Computed values

We ran binary-encounter-Bethe (BEB) theory on G0W0 levels//ωB97X-D3(BJ) on gaseous SiH2(OMe) (name: dihydrido(methoxo)silicon) (remark: not checked against measurements) and found that its electron energy at the peak of the ionization cross section is 72 eV.
When gaseous AsCl2 (name: arsenic dichloride) is calculated with binary-encounter-Bethe (BEB) theory on G0W0 levels//ωB97X-D3(BJ) (remark: not checked against measurements), the electron energy at the peak of the ionization cross section is 64 eV.
When gaseous AlMe2(tBu) (name: (tert-butyl)dimethylaluminium) is calculated with binary-encounter-Bethe (BEB) theory on G0W0 levels//ωB97X-D3(BJ) (remark: not checked against measurements), the electron energy at the peak of the ionization cross section is 68 eV.
When gaseous PI3 (name: phosphorus triiodide) is calculated with binary-encounter-Bethe (BEB) theory on G0W0 levels//ωB97X-D3(BJ) (remark: not checked against measurements), the electron energy at the peak of the ionization cross section is 52 eV.
We ran binary-encounter-Bethe (BEB) theory on G0W0 levels//ωB97X-D3(BJ) on gaseous InH2(OH) (name: dihydrido(hydroxo)indium) (remark: not checked against measurements) and found that its electron energy at the peak of the ionization cross section is 84 eV.
When gaseous PN (name: phosphorus mononitride) is calculated with binary-encounter-Bethe (BEB) theory on G0W0 levels//ωB97X-D3(BJ) (remark: not checked against measurements), the electron energy at the peak of the ionization cross section is 71 eV.
We ran binary-encounter-Bethe (BEB) theory on G0W0 levels//ωB97X-D3(BJ) on gaseous AsMe2(NiPr2) (name: (diisopropylamino)dimethylarsine) (remark: not checked against measurements) and found that its electron energy at the peak of the ionization cross section is 70 eV.
When gaseous GeCl2(NMe2) (name: dichloro(dimethylamido)germanium) is calculated with binary-encounter-Bethe (BEB) theory on G0W0 levels//ωB97X-D3(BJ) (remark: not checked against measurements), the electron energy at the peak of the ionization cross section is 68 eV.
When gaseous BHFCl (name: chlorofluoroborane) is calculated with binary-encounter-Bethe (BEB) theory on G0W0 levels//ωB97X-D3(BJ) (remark: not checked against measurements), the electron energy at the peak of the ionization cross section is 83 eV.
We ran binary-encounter-Bethe (BEB) theory on G0W0 levels//ωB97X-D3(BJ) on gaseous ZnEt2(OMe2) (name: (dimethyl ether)diethylzinc) (remark: not checked against measurements) and found that its electron energy at the peak of the ionization cross section is 78 eV.
We ran binary-encounter-Bethe (BEB) theory on Hartree-Fock orbitals with an ωB97M-V threshold on gaseous Mg(OH)(Me-amd) (name: (N,N'-dimethylacetamidinato)(hydroxo)magnesium) (remark: not checked against measurements) and found that its electron energy at the peak of the ionization cross section is 78 eV.
When gaseous BCl(NEtMe) (name: chloro(ethylmethylamido)boron) is calculated with binary-encounter-Bethe (BEB) theory on G0W0 levels//ωB97X-D3(BJ) (remark: not checked against measurements), the electron energy at the peak of the ionization cross section is 72 eV.
When gaseous SiF(OMe)3 (name: fluorotrimethoxysilane) is calculated with binary-encounter-Bethe (BEB) theory on G0W0 levels//ωB97X-D3(BJ) (remark: not checked against measurements), the electron energy at the peak of the ionization cross section is 88 eV.
We ran binary-encounter-Bethe (BEB) theory on G0W0 levels//ωB97X-D3(BJ) on gaseous MgH(tBu) (name: (tert-butyl)hydridomagnesium) (remark: not checked against measurements) and found that its electron energy at the peak of the ionization cross section is 64 eV.
We ran binary-encounter-Bethe (BEB) theory on G0W0 levels//ωB97X-D3(BJ) on gaseous TMCTS (name: 2,4,6,8-tetramethylcyclotetrasiloxane) (remark: not checked against measurements) and found that its electron energy at the peak of the ionization cross section is 76 eV.
We ran binary-encounter-Bethe (BEB) theory on G0W0 levels//ωB97X-D3(BJ) on gaseous BH2(NCO) (name: (isocyanato)borane) (remark: not checked against measurements) and found that its electron energy at the peak of the ionization cross section is 84 eV.
We ran binary-encounter-Bethe (BEB) theory on G0W0 levels//ωB97X-D3(BJ) on gaseous InMe(AsH3) (name: (arsine)(methyl)indium) (remark: not checked against measurements) and found that its electron energy at the peak of the ionization cross section is 62 eV.
We ran binary-encounter-Bethe (BEB) theory on G0W0 levels//ωB97X-D3(BJ) on gaseous MgCl(NiPr2) (name: chloro(diisopropylamido)magnesium) (remark: not checked against measurements) and found that its electron energy at the peak of the ionization cross section is 70 eV.
We ran binary-encounter-Bethe (BEB) theory on G0W0 levels//ωB97X-D3(BJ) on gaseous Al(tBu)2 (name: bis(tert-butyl)aluminium) (remark: not checked against measurements) and found that its electron energy at the peak of the ionization cross section is 68 eV.
We ran binary-encounter-Bethe (BEB) theory on G0W0 levels//ωB97X-D3(BJ) on gaseous SbClBr2 (name: dibromochloroantimony) (remark: not checked against measurements) and found that its electron energy at the peak of the ionization cross section is 60 eV.
When gaseous NsBu2 (name: di-sec-butylaminyl radical) is calculated with binary-encounter-Bethe (BEB) theory on G0W0 levels//ωB97X-D3(BJ) (remark: not checked against measurements), the electron energy at the peak of the ionization cross section is 74 eV.